r2SCAN+rVV10 gives the bcc Mo(110) / one sheet of h-BN / bcc Mo(110) junction (listed from the bottom up, matched at 7:9:7 surface cells, strained by up to 1.3%, each crystal's close-packed rows turned from the last one's by 6° then 6°, taking the sheet's zigzag rows) (remark: an idealized interface; a layer is distorted or partly rebuilt) an interlayer spacing (between the lower Mo and the h-BN) of 2.73 Å, a shortest Mo-B distance (between the lower Mo and the h-BN) of 2.50 Å and a shortest Mo-N distance (between the lower Mo and the h-BN) of 2.19 Å. r2SCAN predicts that the bcc Mo(110) / Ca-terminated CrB-type CaSi(010) junction (from bottom to top, interface supercell of 15:6 surface cells, strain no more than 0.5%, close-packed rows 19° off those of the crystal before) (remark: an idealized interface; a lower structure may exist) has an interlayer spacing (between the lower Mo and the upper CaSi) of 2.73 Å, a shortest Mo-Si distance (between the lower Mo and the upper CaSi) of 2.44 Å and a shortest Mo-Ca distance (between the lower Mo and the upper CaSi) of 2.92 Å. r2SCAN predicts that the Si-terminated fluorite NiSi2(111) / C11b WSi2(110) junction (listed bottom to top, 4:3 surface-cell match, strain ≤ 1.6%, close-packed rows parallel) (remark: an idealized interface) has an interlayer spacing (between the lower NiSi2 and the upper WSi2) of 2.02 Å, a shortest Si-Si distance (between the lower NiSi2 and the upper WSi2) of 2.38 Å, a shortest Si-W distance (between the lower NiSi2 and the upper WSi2) of 2.46 Å, a shortest Ni-Si distance (between the lower NiSi2 and the upper WSi2) of 2.33 Å and a shortest Ni-W distance (between the lower NiSi2 and the upper WSi2) of 2.90 Å. r2SCAN predicts that the Ir2Si-terminated MnP-type IrSi(101) / 4 atomic planes of hcp Ru(0001) / Ir2Si-terminated MnP-type IrSi(101) junction (in bottom-up order, commensurate supercell of 3:12:3 surface cells, at most 2.8% strain, no twist between close-packed rows, electrodes mutually aligned) (remark: an idealized interface; a lower structure may exist) has an interlayer spacing (between the Ru and the upper IrSi) of 2.21 Å, a shortest Ru-Si distance (between the Ru and the upper IrSi) of 2.35 Å and a shortest Ru-Ir distance (between the Ru and the upper IrSi) of 2.54 Å. r2SCAN gives the hcp Ru(0001) / 7 atomic planes of Ta-terminated WC-type TaN(0001) / hcp Ru(0001) junction (bottom-to-top order, 16:13:16 commensurate interface supercell (surface cells per layer), max. strain 1.4%, layer-to-layer twist of close-packed rows 14°, then 14°) (remark: an idealized interface) an interlayer spacing (between the lower Ru and the TaN) of 2.30 Å, a shortest Ru-N distance (between the lower Ru and the TaN) of 3.75 Å and a shortest Ru-Ta distance (between the lower Ru and the TaN) of 2.50 Å. r2SCAN gives the CsCl-type RuAl(110) / Si-terminated fluorite CoSi2(111) junction (listed from the bottom up, strained by up to 2.1%, each crystal's close-packed rows turned from the last one's by 9°) (remark: an idealized interface) an interlayer spacing (between the lower RuAl and the upper CoSi2) of 2.01 Å, a shortest Al-Si distance (between the lower RuAl and the upper CoSi2) of 2.43 Å, a shortest Al-Co distance (between the lower RuAl and the upper CoSi2) of 2.70 Å, a shortest Ru-Si distance (between the lower RuAl and the upper CoSi2) of 2.24 Å and a shortest Ru-Co distance (between the lower RuAl and the upper CoSi2) of 2.69 Å. r2SCAN+rVV10 gives the C54 TiSi2(001) / one sheet of graphene / C54 TiSi2(001) junction (listed from the bottom up, matched at 1:4:1 surface cells, strained by up to 1.8%, each crystal's close-packed rows turned from the last one's by 29° then 29°, with a the shortest axis and c the longest, taking the sheet's zigzag rows) (remark: an idealized interface) an interlayer spacing (between the lower TiSi2 and the graphene) of 3.04 Å, a shortest Si-C distance (between the lower TiSi2 and the graphene) of 3.19 Å and a shortest Ti-C distance (between the lower TiSi2 and the graphene) of 3.00 Å. r2SCAN gives the fcc Ir(111) / 7 atomic planes of bcc Ta(110) / fcc Ir(111) junction (listed from the bottom up, matched at 6:5:6 surface cells, strained by up to 0.9%, each crystal's close-packed rows turned from the last one's by 19° then 19°, the two leads twinned) (remark: an idealized interface) an interlayer spacing (between the lower Ir and the Ta) of 2.30 Å and a shortest Ir-Ta distance (between the lower Ir and the Ta) of 2.51 Å. r2SCAN+rVV10 predicts that the MnP-type NiSi(010) / one sheet of graphene / MnP-type NiSi(010) junction (listed from the bottom up, matched at 3:16:3 surface cells, strained by up to 1.9%, each crystal's close-packed rows turned from the last one's by 10° then 10°, taking the sheet's zigzag rows) (remark: an idealized interface; a lower structure may exist) has an interlayer spacing (between the graphene and the upper NiSi) of 2.45 Å, a shortest C-Si distance (between the graphene and the upper NiSi) of 2.00 Å and a shortest C-Ni distance (between the graphene and the upper NiSi) of 2.37 Å. r2SCAN gives the rock-salt TaC(001) / bcc W(110) junction (from bottom to top, interface supercell of 5:7 surface cells, strain no more than 0.3%, close-packed rows 9° off those of the crystal before) (remark: an idealized interface) an interlayer spacing (between the lower TaC and the upper W) of 2.17 Å, a shortest C-W distance (between the lower TaC and the upper W) of 2.13 Å and a shortest Ta-W distance (between the lower TaC and the upper W) of 2.65 Å. r2SCAN predicts that the fcc Cu(111)/N-terminated rocksalt TiN(111)/fcc Cu(111) heterostructure with a TiN thickness of 11 atomic planes (stack listed bottom to top, 13:9:13 surface unit cells, maximum strain 1%, twist between close-packed rows of successive crystals 14° then 14°, leads aligned) (remark: an idealized interface) has an interlayer spacing (between the lower Cu and the TiN) of 1.76 Å, a shortest Cu-N distance (between the lower Cu and the TiN) of 1.91 Å and a shortest Cu-Ti distance (between the lower Cu and the TiN) of 2.79 Å. r2SCAN predicts that the bcc W(110) / Ti-terminated C49 TiSi2(010) junction (listed bottom to top, 9:5 surface-cell match, strain ≤ 1.8%, close-packed rows parallel) (remark: an idealized interface; a lower structure may exist) has an interlayer spacing (between the lower W and the upper TiSi2) of 2.32 Å, a shortest W-Si distance (between the lower W and the upper TiSi2) of 2.56 Å and a shortest W-Ti distance (between the lower W and the upper TiSi2) of 2.68 Å.